First-principles data

PBEsol on r²SCAN+rVV10 geometries predicts that a shorted capacitor of polar (Pca21) Hf0.5Zr0.5O2 (111) between Ru(0001) electrodes (6 cation planes thick, ordered alloy, hcp Ru strained to fit the film, abrupt single-domain model, polarization counted from cubic fluorite, with Ta in place of the metal of the electrode's first plane at its top interface) (remark: not checked against measurements; an electrode reconstructed; such voltages were far off in lab checks, mostly with the wrong sign) has a built-in voltage V_bi (top minus bottom electron barrier, D = 0) of -0.56 V. RPBE on r²SCAN+rVV10 geometries gives a shorted capacitor of polar (Pca21) Hf0.5Zr0.5O2 (001) between O-ended RuO2(100) electrodes (8 cation planes thick, ordered alloy, rutile RuO2 strained to fit the film, abrupt single-domain model, polarization counted from cubic fluorite, with 1/2 H added for each outermost cation at its top interface) (remark: not checked against measurements; an electrode reconstructed; sensitive to spin; such voltages were far off in lab checks, mostly with the wrong sign) a built-in voltage V_bi (top minus bottom electron barrier, D = 0) of -0.17 V. TASK on r²SCAN+rVV10 geometries gives a short-circuited Pt(111)/wurtzite Al0.67Sc0.33N(0001)/Pt(111) capacitor (8 cation planes thick, ordered alloy with zigzag chains of the rarer cation, fcc Pt strained to fit the film, abrupt single-domain model, with Mo in place of the metal of the electrode's first plane at its top interface) (remark: not checked against measurements; an electrode reconstructed; such voltages were far off in lab checks, mostly with the wrong sign) a built-in voltage V_bi (top minus bottom electron barrier, D = 0) of -1.00 V. r²SCAN+rVV10 predicts that an MFM capacitor at V = 0 (film: Pca21 HfO2 (001), both electrodes: W (110)) (8 cation planes thick, bcc W strained to fit the film, abrupt single-domain model, polarization counted from cubic fluorite, with 1 O removed for each outermost cation at its top interface) (remark: not checked against measurements; such voltages were far off in lab checks, mostly with the wrong sign) has a built-in voltage V_bi (top minus bottom electron barrier, D = 0) of -0.83 V. TASK on r²SCAN+rVV10 geometries gives a shorted capacitor of polar (Pca21) Hf0.5Zr0.5O2 (001) between Mo(110) electrodes (8 cation planes thick, ordered alloy, bcc Mo strained to fit the film, abrupt single-domain model, polarization counted from cubic fluorite, with Mo in place of all the outermost cations and 1 O added for each outermost cation at its top interface) (remark: not checked against measurements; sensitive to spin; such voltages were far off in lab checks, mostly with the wrong sign) a built-in voltage V_bi (top minus bottom electron barrier, D = 0) of 1.22 V. LDA on r²SCAN+rVV10 geometries gives a shorted capacitor of polar (Pca21) Hf0.5Zr0.5O2 (111) between Ir(111) electrodes (6 cation planes thick, ordered alloy, fcc Ir strained to fit the film, abrupt single-domain model, polarization counted from cubic fluorite, with 1 O removed for each outermost cation at its top interface) (remark: not checked against measurements; such voltages were far off in lab checks, mostly with the wrong sign) a built-in voltage V_bi (top minus bottom electron barrier, D = 0) of -0.53 V. LDA on r²SCAN+rVV10 geometries predicts that a ferroelectric Pca2_1 Hf0.5Zr0.5O2(001) film sandwiched between Ti-terminated TiN(111) electrodes under short-circuit conditions (8 cation planes thick, ordered alloy, rock-salt TiN strained to fit the film, abrupt single-domain model, polarization counted from cubic fluorite, with 1/2 O removed for each outermost cation at its top interface) (remark: not checked against measurements; such voltages were far off in lab checks, mostly with the wrong sign) has a built-in voltage V_bi (top minus bottom electron barrier, D = 0) of 0.07 V. RPBE on r²SCAN+rVV10 geometries predicts that a shorted capacitor of wurtzite Al0.67Sc0.33N (0001) on Pt(111) and under Zr-ended ZrN(111) (8 cation planes thick, ordered alloy with zigzag chains of the rarer cation, fcc Pt and rock-salt ZrN strained to fit the film, abrupt single-domain model) (remark: not checked against measurements; such voltages were far off in lab checks, mostly with the wrong sign) has a built-in voltage V_bi (top minus bottom electron barrier, D = 0) of -1.15 V. TASK on r²SCAN+rVV10 geometries predicts that a short-circuited capacitor of tetragonal P4mm KNbO3(001) with Ru-terminated RuAl(001) electrodes (16 cation planes, NbO2/KO terminated (bottom/top), CsCl-type RuAl electrodes strained to the film, abrupt monodomain model) (remark: not checked against measurements; the electrode is strained by up to 5.8%; sensitive to the k-mesh; carriers spilled into the film in r2SCAN+rVV10, so barriers and fields reflect a pinned band edge, not the interface; such voltages were far off in lab checks, mostly with the wrong sign) has a built-in voltage V_bi (top minus bottom electron barrier, D = 0) of -0.24 V. LDA on r²SCAN+rVV10 geometries gives a shorted capacitor of tetragonal (P4mm) PbZr0.5Ti0.5O3 (001) between Ni(001) electrodes (16 cation planes thick, ending in (Zr,Ti)O2 below and PbO above, ordered alloy, fcc Ni strained to fit the film, single domain) (remark: not checked against measurements; an interface reacted; carriers spilled into the film in r2SCAN+rVV10, so barriers and fields reflect a pinned band edge, not the interface; such voltages were far off in lab checks, mostly with the wrong sign) a built-in voltage V_bi (top minus bottom electron barrier, D = 0) of 0.42 V. RPBE on r²SCAN+rVV10 geometries predicts that a shorted capacitor of polar (Pca21) ZrO2 (111) between Ru(0001) electrodes (6 cation planes thick, hcp Ru strained to fit the film, abrupt single-domain model, polarization counted from cubic fluorite, with 1/2 O added and 1/2 H added for each outermost cation at its top interface) (remark: not checked against measurements; such voltages were far off in lab checks, mostly with the wrong sign) has a built-in voltage V_bi (top minus bottom electron barrier, D = 0) of 0.26 V. LDA on r²SCAN+rVV10 geometries gives a short-circuited Ag(001)/PbZr0.5Ti0.5O3(001)/Ag(001) capacitor with a tetragonal P4mm film (16 cation planes thick, ending in (Zr,Ti)O2 below and PbO above, ordered alloy, fcc Ag strained to fit the film, single domain) (remark: not checked against measurements; sensitive to the k-mesh; an interface reacted; a band edge may be pinned at the Fermi level; such voltages were far off in lab checks, mostly with the wrong sign) a built-in voltage V_bi (top minus bottom electron barrier, D = 0) of 0.30 V.